DFT results

chalcopyrite SnCdAs2 by r²SCAN+rVV10 => width of the hyperbolic range of photon energy 0.00 eV, chroma C* 7, lightness L* 68, redness a* 4, yellowness b* 5, share of sunlight that a flat surface absorbs 62 %
CeCl2F2 (space group I4/mmm) by r²SCAN+rVV10 => formation energy -3.0 eV per atom